First-principles data

Q: What does SevenNet-0 (machine-learned potential) give for Ni$_{3}$Mn$_{3}$AsP$_{2}$ (P-6, hexagonal) (+1.2% biaxial strain in the (0001) plane)?
A: The average volume per atom is 12.1 Å³/atom.

Q: What does PBEsol give for PbGe$_{2}$Se$_{3}$ (Immm, orthorhombic)?
A: The a-axis length is 4.036 angstrom, the cell parameter along the b axis is 5.772 angstrom, the c-axis length is 12.25 angstrom, the D$_{calc}$ is 6.858 g/cm3 and the mean NN distance is 2.791 angstrom.

Q: What does PET-MAD-S 1.6 (machine-learned potential) give for Al$_{8}$Cu$_{4}$Sc (I4/mmm, tetragonal) (remark: without LO-TO splitting)?
A: The highest phonon wavenumber at q = 0 (without LO–TO splitting) is 394 1/cm.

Q: What does r²SCAN give for Ca$_{2}$In$_{2}$AsSb (P4mm, tetragonal) (on the lattice of Hg2Ca2AsSb)?
A: The electronic density of states near the Fermi level (within about 0.2 eV) is 0.544 states/eV per atom.